According to r²SCAN+rVV10, the added Zn atom (originally bonded to 5 F) carrying 1 OCH3 (the surface has 1 F fewer) on ZnF2(110) with an extra ZnF2 formula unit (surface unit cell of 1.65 nm²) has an atomic charge of Zn from Bader analysis of 1.44 e, a net Bader charge of all ligands of -0.60 e, a displacement of the Zn atom toward the vacuum of 0.01 Å, a shortest zinc–surface bond length of 1.93 Å and a number of surface bonds retained by the Zn atom of 4.